First-principles data

We ran r2SCAN meta-GGA on InSb (F-43m) with Mg replacing 1.56% of the In atoms (2.3×10²⁰ cm⁻³) (periodically repeated neutral impurity, at the pure host's r2SCAN+rVV10 lattice constants, SOC not included) (remark: not checked against measurements) and found that its dopant scattering potential for holes (rms matrix element times cell volume, between states 0.42 Å⁻¹ apart and 0.18 eV from the band edge) is 28 eV Å³.
When an O atom (bonded to 2 In and 1 Ga; 3.37 Å from the defect) at an O vacancy (charge 0; the missing O was bonded to 2 In and 2 Zn; nearest metals Zn at 1.6 Å, Zn at 1.8 Å, In at 1.8 Å, In at 2.5 Å and Zn at 3.7 Å) in amorphous In-Ga-Zn-O (In:Ga:Zn = 3:1:1) is calculated with LAK on r²SCAN geometries (remark: such values missed their lab check; a learned potential made the glass), the quadrupole coupling C_Q of ¹⁷O is 3.73 MHz.
When an O atom (of a hydroxyl; neighbours In at 2.18 Å (which has 4 O), In at 2.23 Å (6 O), In at 2.32 Å (7 O); H at 0.980 Å; 0.98 Å from the defect) at interstitial H (charge -1; as a hydroxyl; nearest metals In at 2.6 Å, In at 2.8 Å, In at 2.8 Å, In at 2.8 Å and Ga at 2.8 Å) in non-crystalline In-Ga oxide of metal composition In:Ga = 2:1 is calculated with LAK on r²SCAN geometries (remark: such values missed their lab check; a learned potential made the glass; metals trap two of the electrons, and in HSE06 such forms are almost never as stable as charge +1; includes a lasting rearrangement of the glass), the quadrupole coupling C_Q of ¹⁷O is -6.18 MHz and the field-gradient asymmetry η is 0.56.
We ran PBEsol on HSE06 geometries on an O vacancy with added 2 H (charge +4; 0.2 Å into the amorphous SiO2 from the interface; nearest its centre are H at 0.9 Å, O at 1.7 Å and O at 1.8 Å) in a stack of amorphous SiO2 on amorphous InGaZnO4 (model 2) (remark: atoms' shifts narrowly missed their lab check; one small model of the interface; atoms move off their sites; the passivant doesn't stay bonded at the defect) and found that its initial-state O 1s binding-energy shift caused by the defect (one atom 1.7 Å from the defect's centre) is 1.83 eV, its initial-state O 1s binding-energy shift caused by the defect (one atom 1.8 Å from the defect's centre) is 2.27 eV, its initial-state Si 2p binding-energy shift caused by the defect (one atom 2.6 Å from the defect's centre) is 1.32 eV, its initial-state O 1s binding-energy shift caused by the defect (one atom 2.6 Å from the defect's centre) is 1.18 eV, its initial-state O 1s binding-energy shift caused by the defect (one atom 2.9 Å from the defect's centre) is 2.57 eV and its initial-state In 3d binding-energy shift caused by the defect (one atom 3.0 Å from the defect's centre) is 1.75 eV.
When a Se vacancy with added O near the interface of amorphous Al2O3 on monolayer WSe2 (interface 1, 1.6 Å deep in the monolayer WSe2) is calculated with HISS (remark: one site in one model; shallow levels aren't counted; includes a wider rearrangement of the stack), the stable charge with the Fermi level at the VBM of monolayer WSe2 is 0.00 e and the stable charge with the Fermi level at the CBM of monolayer WSe2 is -3 e.
We ran transition-state theory on r²SCAN+rVV10 on a single Co adatom on Mo(110) with Ge in a quarter of its top layer (remark: not checked against measurements; the added element's arrangement is assumed; the prefactor is assumed, and may be tenfold off) and found that its rate per path of exchange with a surface atom (25 °C) is 22000 s⁻¹, its rate per path of exchange with a surface atom (100 °C) is 940000 s⁻¹, its rate per path of exchange with a surface atom (250 °C) is 6.7e+07 s⁻¹ and its rate per path of exchange with a surface atom (400 °C) is 7.2e+08 s⁻¹.
When an ordered monolayer of the phosphonic acid C4H11O3P (R-PO(OH)2 → RPO3H* + ½ H2, R = butyl) on bare WC(0001), ending in W (molecules packed at 3.42 per nm², 1 to a cell) is calculated with r²SCAN+rVV10 on rev-vdW-DF2 geometries (remark: this kind of calculation missed its lab check; such changes were mostly too negative), the change in work function on coating is -2.76 eV.
When a C atom (bonded to 3 H and Si) of intact adsorbed SiMe(NMe2)3 on adsorbate-free Cu(111) (surface coverage 1.14 nm⁻²) is calculated with r²SCAN ΔSCF on r²SCAN+rVV10 geometries (remark: its lab check passed, but had no case like this; the hole is probably overscreened in this small cell), the core-level C 1s binding energy (from the Fermi level, calibrated to one measured line) is 284.71 eV.
We ran PBEsol on HSE06 geometries on the Sr_Hf–W_Hf complex in HfZrO4 (hafnium zirconium oxide) (Pc) (polar orthorhombic phase, Hf and Zr in alternate (001) planes, charge -2, spin 1, about C1 symmetry, nucleus: W with 7 O at 2.00 to 2.20 Å, part of the defect and with the most spin) and found that its net spin on the atom (in its Voronoi cell) is 1.358 electrons.
We ran LAK on r²SCAN geometries on a Zn atom (bonded to 4 O at 1.90 to 2.02 Å) (the higher in coupling of 2 such) in amorphous In-Ga-Zn-O (In:Ga:Zn = 2:1:3) (quenched, defect-free, sample ID 3) (remark: such values missed their lab check; a learned potential made the glass) and found that its quadrupole coupling C_Q of ⁶⁷Zn is 14.7 MHz.
We ran r2SCAN meta-GGA on Cl hopping between interstitial positions in cubic HfC (hafnium carbide) (Fm-3m) (Cl on the C site with that atom kicked out in the ground state, at the highest saddle point for 3D diffusion, where Cl has 4 C and 3 Hf neighbors) (remark: rough, from a coarse k-mesh) and found that its relaxation volume is 22.2 Å³.
When a near-interfacial O vacancy in the Al2O3/InAs(001) heterostructure (In-terminated substrate) (0.4 Å into the amorphous Al2O3 from interface 1, the upper cation-terminated (001) face of InAs against Al2O3, total charge +1, reaction: H in the O vacancy → the vacancy + H on a nearby anion) is calculated with HSE06 hybrid DFT (remark: one path at one site in one model; an end point may not be fully relaxed; not checked against measurements), the forward barrier is 1.70 eV, the reverse barrier is 1.14 eV and the reaction energy (final less initial state) is 0.56 eV.